DFT results

gas-phase reaction HfCl4 + Si(O)(OSiH3)2 → Hf(OSiCl(OSiH3)2)Cl3, second reactant: a molecular model of a silanone, which is an Si=O; surface modeled: silica; ωB97X-D3(BJ); Hf–Cl bond distance (reacting bond, first reactant): 2.31 Å; Mayer bond order (MBO) of the reactive Hf–Cl bond in the first reactant: 1.17; atomic charge of Hf in the first reactant from Hirshfeld population analysis: 0.66 e
the transition state of the gas-phase reaction HfCp2Cl2 + C6H5OH → Hf(OC6H5)Cp2Cl + HCl, singlet path; second reactant: a molecular model of a phenolic hydroxyl; surface modeled: an oxidised carbon mask, or a resist; ωB97X-D3(BJ); interatomic distance R(Hf-Cl) of the cleaving bond: 3.38 Å; Mayer bond order (MBO) of the Hf–Cl bond being broken: 0.38; interatomic distance R(H-O) of the cleaving bond: 1.07 Å; Mayer bond order (MBO) of the H–O bond being broken: 0.64; forming Hf–O bond length: 2.20 Å; MBO of the forming Hf–O bond: 0.49